First-principles data

[HISS] missing O atom near the interface of amorphous SiO2 with amorphous InGaZnO4, atomistic model 2, site in the amorphous InGaZnO4 film, 3.2 Å off interface 1, bonds to 2 gallium and 1 zinc (remark: one site in one model; the glass itself may hold the carrier; a nearby site is lower; a lower state of another sort isn't counted; not converged with the cell's size; a lower structure may be missing; the same calculation in HSE06 missed its lab check): thermodynamic charge-state transition energy (+2/0) measured from the valence band top of amorphous InGaZnO4 = 2.73 eV